Calculated properties

When Pd8Al7Ir (space group P1, #1) (dopants close together) is calculated with DFT-r2SCAN, the pair association energy (negative favors association) is -0.845 eV.
We ran r²SCAN0 on VIn7Se8 (space group P-6m2) (close pair) (remark: doubtful: it includes the strain energy of another functional's geometry) and found that its pair association energy (negative favors association) is 2.787 eV.
We ran r²SCAN+D3(BJ) on Hg2B23P10As10Sb5 (space group P1, #1) (dopants close together) and found that its pair association energy (negative favors association) is -1.931 eV.
We ran MACE-MPA-0 (machine-learned potential) on ordered Cd1.5Zn6.5AuSe6Te3 (space group P1, #1) (dopants far apart) and found that its pair association energy (negative favors association) is 0.195 eV.
When As14Au2Te19 (space group P1, #1) (dopants close together) is calculated with PET-OMat-S (machine-learned potential) (remark: doubtful: it includes the strain energy of another functional's geometry), the pair association energy (negative favors association) is -0.777 eV.
We ran PET-OMat-S (machine-learned potential) on Mn7VB8 (space group P-1, #2) (mid pair) and found that its pair association energy (negative favors association) is 0.082 eV.
When TaTi7Ru6Cu2 (space group Cm, #8) (dopants close together) is calculated with DFT-HSE06 (remark: doubtful: it includes the strain energy of another functional's geometry), the pair association energy (negative favors association) is 0.056 eV.
When Sc8S4AsSe7 (space group C2, #5) (dopants close together) is calculated with SevenNet-l3i5 (machine-learned potential), the pair association energy (negative favors association) is -0.473 eV.
We ran DFT (LDA) on Hg13Bi2Se9Te6 (space group P1, #1) (dopants far apart) (remark: doubtful: it includes the strain energy of another functional's geometry) and found that its pair association energy (negative favors association) is 0.068 eV.
When Ag11AuSn4 (space group Pmmm) (middle pair) is calculated with DFT-HSE06 (remark: doubtful: it includes the strain energy of another functional's geometry), the pair association energy (negative favors association) is -0.019 eV.
We ran HISS on Ga2Al9InP6Sb6 (space group Pm, #6) (dopants far apart) (remark: doubtful: it includes the strain energy of another functional's geometry) and found that its pair association energy (negative favors association) is 0.011 eV.
We ran DFT-PBEsol on Ru7SSi8 (space group P1, #1) (dopants close together) (remark: doubtful: a label or description may not fit the structure that was computed) and found that its pair association energy (negative favors association) is -0.701 eV.
We ran DFT-HSE06 on Co9PdB4P2 (space group P1, #1) (dopants close together) (remark: doubtful: it includes the strain energy of another functional's geometry) and found that its pair association energy (negative favors association) is -0.141 eV.
When Rb3K3Pd3SiC5 (space group P31m, #157) (mid pair) is calculated with DFT-r2SCAN (remark: doubtful), the pair association energy (negative favors association) is 0.969 eV.
When W4NiIr5Co6 (space group P1, #1) (dopants close together) is calculated with DFT-HSE06 (remark: doubtful: it includes the strain energy of another functional's geometry), the pair association energy (negative favors association) is 0.149 eV.
We ran vdW-DF2 on ordered Y3LiCu5Sn1.5Ge4.5 (space group P2, #3) (dopants far apart) (remark: doubtful: it includes the strain energy of another functional's geometry) and found that its pair association energy (negative favors association) is -0.139 eV.